Simulation summary

Q: What does r²SCAN give for a (011)-oriented HfO2 surface (space group Pbca)?
A: The surface energy is 1.51 J/m².

Q: What does r²SCAN give for the (310) surface of Ni4BeSi (space group C2/m) (no spin)?
A: The surface energy is 2.01 J/m².

Task: estimate the r²SCAN result for a (10-10)-oriented KTaO2F surface (space group P3121).
Answer: surface energy 0.72 J/m²

Q: What does GGA-PBEsol give for the (211) surface of AcIn3 (space group Pm-3m)?
A: The surface energy is 0.61 J/m².